Simulation summary

1. corundum (Al$_{2}$O$_{3}$), Zr–Si defect pair (ZrAl–SiAl), charge +1, spin 1/2, about C1 symmetry, nucleus: Al with 6 O at 1.83 to 2.03 Å, 3.53 Å from the atom with the most spin: r2SCAN on HSE06 geometries (remark: this charge is never the stable one) quadrupole coupling eQVzz/h of ²⁷Al -6.95 MHz, net spin on the atom (in its Voronoi cell) 0.005 electrons
2. wurtzite AlN (P63mc), Ag on Al's site, charge 0, spin 1, about C1 symmetry, nucleus: Al with 4 N at 1.87 to 1.89 Å, 1.87 Å from the atom with the most spin, the higher in axial coupling's size of 2 such: r2SCAN on HSE06 geometries quadrupole coupling eQVzz/h of ²⁷Al -2.68 MHz, net spin on the atom (in its Voronoi cell) 0.001 electrons
3. cubic Y$_{2}$O$_{3}$, Al–Al defect pair (AlY–AlY), charge -1, spin 1/2, on the Y site with 6 O at a mean 2.28 Å and the Y site with 6 O at a mean 2.28 Å, about C1 symmetry, nucleus: Al with 4 O at 1.82 to 1.86 Å, part of the defect, 3.26 Å from the atom with the most spin: PBEsol on HSE06 geometries quadrupole coupling eQVzz/h of ²⁷Al 13.6 MHz, net spin on the atom (in its Voronoi cell) 0.009 electrons
4. wurtzite GaN (P63mc), Al on Ga's site next to Mg on Ga's site, charge 0, spin 1/2, about C1 symmetry, nucleus: Al with 4 N at 1.85 to 1.91 Å, part of the defect, 3.8 Å from the atom with the most spin: r2SCAN on HSE06 geometries (remark: may not be the lowest state of this charge; not fully relaxed; the cell is far too small for this state) quadrupole coupling eQVzz/h of ²⁷Al -3.65 MHz, net spin on the atom (in its Voronoi cell) 0.000 electrons
5. HfSiO$_{4}$ (No. 141), Ti–Al defect pair (TiHf–AlSi), charge 0, spin 1/2, about Cs symmetry, nucleus: Al with 4 O at 1.70 to 1.83 Å, part of the defect, 1.83 Å from the atom with the most spin: PBEsol on HSE06 geometries (remark: the sign means little, as η is near 1) quadrupole coupling eQVzz/h of ²⁷Al 10.9 MHz